Computed values

[HSE06 hybrid DFT] CoPd2 (I4/mmm), (001) surface, 16.6 Å film: electronic density of states near the Fermi level (within about 0.2 eV) = 0.287 states/eV per atom, spin polarisation of the electronic states near the Fermi level = -21.45 %, highest spin magnetic moment among all atomic sites = 2.460 μB
[r2SCAN meta-GGA] HfNbWC3 (P3m1), (11-20) surface, 4.7 Å film: mean NN distance = 2.124 Å, film thickness (nucleus to nucleus) = 3.204 Å, shortest interatomic distance = 2.039 Å
[GGA-PBEsol] RbKNaSb (P-3m1), (10-10) surface, 9.7 Å film: E_vac − E_VBM = 2.44 eV
[r2SCAN meta-GGA] NbVO4 (P-421m), (100)-oriented surface, 9.4 Å thick film: highest spin magnetic moment among all atomic sites = 1.849 μB
[r2SCAN meta-GGA] Ir3MoO8 (R-3): cell length a = 6.951 Å, c lattice constant = 8.526 Å
[DFT-LDA] AlGa5N5P (Cm), neutral vacant N site (site 3 of 5), simulation box of 36 atoms: theoretical gap between the highest occupied and lowest unoccupied levels = 0.000 eV
[SevenNet-0 (machine-learned potential)] Ni10TiTa (C2/m): polycrystalline transverse sound velocity = 2.646 km s⁻¹, Debye temperature derived from elastic moduli = 392.7 K
[r2SCAN meta-GGA] PtTi (P4/mmm): electronic density of states near the Fermi level (within about 0.4 eV) = 0.946 states/eV per atom
[DFT-LDA] W2Hf2C3Si (P63/mmc), P substituting for C (next to 6 W), 16.7% P doping: electronic density of states near the Fermi level (within about 0.4 eV) = 0.378 states/eV per atom
[BLYP] La8As3P3N (R-3m): electronic density of states near the Fermi level (within about 0.4 eV) = 0.580 states/eV per atom
[optB88-vdW] ZnNb4Ti4 (I4/mmm), neutral Nb antisite on the Ti site, simulation box of 27 atoms: electronic density of states near the Fermi level (within about 0.4 eV) = 1.199 states/eV per atom
[HSE06 hybrid DFT] Cu2ZnIn2Se5 (Cm): theoretical band-gap energy = 0.73 eV
[HISS+SOC] ZnMg2SSe2 (Cmc21), (100)-oriented surface, 6.2 Å thick film: E_vac − E_CBM = 2.81 eV
[vdW-DF2] β-PbO2, Pt substituting for Pb, site fraction 1/8 (remark: doubtful: the cell isn't fully relaxed): ΔE_sub = 0.89 eV
[SCAN+rVV10] Ti2La2SiO9 (C2/m), Sn substituting for Ti (site 1 of 2), site fraction 1/4 (remark: doubtful: it includes the strain energy of another functional's geometry): ΔE_sub = 5.42 eV
[DFT-LDA] CdSe (R3m), neutral vacant Se site (site 1 of 3), simulation box of 24 atoms: theoretical largest gap near E_F = 1.044 eV, theoretical gap between the highest occupied and lowest unoccupied levels = 1.044 eV; vs experiment: undoped CdSe (phase not stated): band gap = 1.74 eV (bulk, direct)
[r2SCAN meta-GGA] CoTaGe (Pnma): atomic volume = 13.8 Å3/atom
[r2SCAN meta-GGA] AlAu2, thin film exposing the (001) face, with a thickness of about 11 Å: electronic density of states near the Fermi level (within about 0.2 eV) = 0.280 states/eV per atom
[GGA-PBEsol] Mg2Pb6Te5SSe2 (P1) (remark: doubtful): average electron effective mass = 0.21 m0
[r2SCAN meta-GGA] NbW2Mo (Fm-3m), (110) surface, 11.2 Å film: work function = 4.63 eV
[HSE06 hybrid DFT] FeF3 (I41/amd), Ru substituting for Fe, site fraction 1/8: ΔE_sub = 3.31 eV
[GGA-PBEsol] VAg2KO4 (I-42m): average electron effective mass = 1.05 m0
[DFT-LDA] Ag3Bi3ZrS8 (R-3m), neutral Ag-on-S antisite (5-fold site), 30-atom cell, from the pure elements (remark: doubtful: it includes the strain energy of another functional's geometry): formation energy E_f = 2.40 eV
[vdW-DF-C09] NiRh2Ge (Fm-3m), (110)-oriented surface, 4.2 Å thick film: electronic density of states near the Fermi level (within about 0.2 eV) = 1.445 states/eV per atom, highest spin magnetic moment among all atomic sites = 0.809 μB